{"compound": "AgCdGaTe3", "space_group": "I-42d, #122", "system": "temperature: 300, grain: 20", "method": "r2SCAN+rVV10", "lattice contribution to the c-axis thermal conductivity at room temperature from Boltzmann transport theory at the r2SCAN level [W/m·K]": 1.41}
{"compound": "In2BiSb", "space_group": "I-42d, #122", "method": "Meep, on r2SCAN+rVV10", "wire-grid polarizer extinction ratio at 193 nm [dB]": 7.8, "optical transmission through the wire-grid polarizer (WGP) at 193 nm [%]": 26}
{"compound": "Ti2Mn", "space_group": "I4/mmm", "system": "double counting: fixed, bands: r2scan, kelvin: 600, wavelength: 5000", "method": "r2SCAN+DMFT at 600 K with a fixed double counting", "calculated paramagnetic-state gap in the dynamical mean-field theory calculation of optical properties [eV]": 0.0, "reflectance at a wavelength of 5000 nm from dynamical mean-field theory [%]": 91, "α(5000 nm) from DMFT [per μm]": 35.5, "conductivity spectral weight from 0 to 0.5 eV in DMFT, normalised to its band-theory value [%]": 90, "α_sol (flat surface, DMFT) [%]": 41.5, "DMFT-calculated visible light transmission (VLT) through a 10 nm metal layer [%]": 13}
{"compound": "ZnBeTe2", "space_group": "P-4m2, #115", "method": "r2SCAN", "calculated minimum direct energy gap [eV]": 2.45}